DFT results

rhombohedral Bi2AuSb [R-3m, #166], (10-10) surface plane, film thickness 5.0 Å
functional: HSE06
electronic density of states near the Fermi level (within about 0.2 eV): 0.173 states/eV per atom

Sc4Te4Se [C2/m], (110) surface, 7.5 Å film
functional: SG4
electronic density of states near the Fermi level (within about 0.2 eV): 0.657 states/eV per atom

Pt4In [I4/m], (100) surface, 12.5 Å film
functional: LDA
electronic density of states near the Fermi level (within about 0.2 eV): 0.913 states/eV per atom

orthorhombic Gd2B3C2 [Cmmm, #65], (010) surface plane, film thickness 13.6 Å
functional: PBEsol+SOC
electronic density of states near the Fermi level (within about 0.2 eV): 0.384 states/eV per atom
largest on-site spin moment: 6.765 μ_B
magnitude of the largest atomic orbital magnetic moment: 0.039 μ_B

rhombohedral Sn4CuNi2 [R-3m, #166], (10-11) surface plane, film thickness 7.1 Å
functional: LDA
electronic density of states near the Fermi level (within about 0.2 eV): 0.459 states/eV per atom

tetragonal AlFe2 [I4/mmm, #139]
functional: r2SCAN+rVV10
electronic density of states near the Fermi level (within about 0.2 eV): 0.419 states/eV per atom
Fermi-surface average of vF: 5.629 10⁵ m/s
spin polarization near the Fermi level: -22.88 %
largest on-site spin moment: 2.633 μ_B

orthorhombic SnPdZr [Pnma, #62], (100) surface plane, film thickness 13.0 Å
functional: r²SCAN
electronic density of states near the Fermi level (within about 0.2 eV): 0.473 states/eV per atom

tetragonal RhBa2 [P4_2/mnm, #136], (101) surface plane, film thickness 7.7 Å
functional: r²SCAN
electronic density of states near the Fermi level (within about 0.2 eV): 0.896 states/eV per atom

TiPd3 [I4/mmm], (100) surface, 5.8 Å film
functional: PBEsol
electronic density of states near the Fermi level (within about 0.2 eV): 0.891 states/eV per atom

ScRuNiSi2 [I-4m2], (100) surface, 11.5 Å film
functional: r²SCAN
electronic density of states near the Fermi level (within about 0.2 eV): 0.473 states/eV per atom

Al3Ag4, (100)-oriented slab, thickness ≈ 11 Å, indexed as {211} in the underlying cubic cell
functional: HSE12s
remark: doubtful
electronic density of states near the Fermi level (within about 0.2 eV): 0.378 states/eV per atom

monoclinic Al5Co2Rh2Ru [Cm, #8]
functional: PBEsol
electronic density of states near the Fermi level (within about 0.2 eV): 0.194 states/eV per atom
polycrystalline shear modulus in the Voigt-Reuss-Hill approximation: 125.3 GPa
Young's modulus E in the Hill approximation: 312.6 GPa
Poisson's ratio νH in the Hill approximation: 0.248
polycrystalline longitudinal elastic wave velocity vl: 7.064 km s⁻¹
polycrystalline transverse sound velocity: 4.091 km s⁻¹

cubic W3Ti [Fm-3m, #225], (110) surface plane, film thickness 6.7 Å
functional: PBEsol
electronic density of states near the Fermi level (within about 0.2 eV): 0.999 states/eV per atom

Y6AsN2S2 [C2/m], (110) surface, 15.9 Å film
functional: r2SCAN+D3(BJ)
electronic density of states near the Fermi level (within about 0.2 eV): 0.423 states/eV per atom

monoclinic CuAg2Co2 [C2/m, #12], (001) surface plane, film thickness 16.6 Å
functional: HSE06
electronic density of states near the Fermi level (within about 0.2 eV): 0.246 states/eV per atom
spin polarization near the Fermi level: -10.31 %
largest on-site spin moment: 2.173 μ_B

rhombohedral Ir6Nb7 [R-3m, #166], (10-11) surface plane, film thickness 13.4 Å
functional: PBEsol
electronic density of states near the Fermi level (within about 0.2 eV): 1.025 states/eV per atom

tetragonal Ni8Sb [I4/mmm, #139]
functional: r2SCAN+rVV10
electronic density of states near the Fermi level (within about 0.2 eV): 1.054 states/eV per atom
spin polarization near the Fermi level: -62.89 %
largest on-site spin moment: 0.625 μ_B

trigonal InAg2Au [P-3m1, #164]
functional: PBEsol
electronic density of states near the Fermi level (within about 0.2 eV): 0.298 states/eV per atom
Fermi-surface average of vF: 10.33 10⁵ m/s
polycrystalline shear modulus in the Voigt-Reuss-Hill approximation: 19.87 GPa
Young's modulus E in the Hill approximation: 56.02 GPa
C11: 118.4 GPa
C12: 94.05 GPa

rhombohedral FePtO2 [R-3m, #166], (11-20) surface plane, film thickness 5.6 Å
functional: PBEsol
electronic density of states near the Fermi level (within about 0.2 eV): 0.688 states/eV per atom
spin polarization near the Fermi level: -27.19 %
largest on-site spin moment: 2.863 μ_B

HfZr4Ag [P4/mmm], (110) surface, 8.8 Å film
functional: LDA
electronic density of states near the Fermi level (within about 0.2 eV): 1.500 states/eV per atom

CoPtCu [P4mm]
functional: PBEsol
electronic density of states near the Fermi level (within about 0.2 eV): 0.855 states/eV per atom
spin polarization near the Fermi level: -43.16 %
polycrystalline shear modulus in the Voigt-Reuss-Hill approximation: 81.62 GPa
Young's modulus E in the Hill approximation: 218.4 GPa
C11: 364.4 GPa
C12: 130.7 GPa

Ca3Al2Si2 [Immm]
functional: HSE12
electronic density of states near the Fermi level (within about 0.2 eV): 0.203 states/eV per atom

Pd8Nb, (100)-oriented slab, thickness ≈ 8 Å, indexed as {110} in the underlying cubic cell
functional: rMS-RPBEl
electronic density of states near the Fermi level (within about 0.2 eV): 1.089 states/eV per atom

La4AgZn2Al [R-3m], (10-10) surface, 4.6 Å film
functional: r²SCAN
electronic density of states near the Fermi level (within about 0.2 eV): 1.147 states/eV per atom